Computed values

Compound  Symmetry  Method  Formation energy [eV per atom]
rhombohedral Ag3 Al1 Cu3  R3m, no. 160  SevenNet-l3i5 (machine-learned potential)  0.01